DFT results

HSE06 gives a neutral missing Li atom (VLi) in Li4Ca3Si2N6 in C2/m (supercell of 30 atoms) a calculated widest DOS gap near the Fermi level EF of 3.289 eV, a calculated highest occupied to lowest unoccupied eigenvalue gap of 0.000 eV, a net magnetic moment of the simulation cell (spin only) of 1 Bohr magnetons and a maximum site-projected spin moment of 0.115 Bohr magnetons.
HSE06 gives the neutral F interstitial (F_i) in ScPbIO6 in P312 (supercell of 27 atoms) a calculated widest DOS gap near the Fermi level EF of 3.692 eV and a calculated highest occupied to lowest unoccupied eigenvalue gap of 0.000 eV.